First-principles data

ordered Cs0.2K0.4Rb0.4F in #12; r²SCAN; relative permittivity εr (electronic contribution, averaged over directions): 2.066; polarization-averaged long-wavelength refractive index: 1.438